First-principles data

Task: estimate the Boltzmann transport in two models of scattering (r2SCAN's bands fitted to HSE06's, with spin-orbit coupling) result for TlBiS4 (space group Ibca) (temperature: 900, bands: hse06, doping: 19).
Answer: two-signed Seebeck coefficient at 900 K -16 μV/K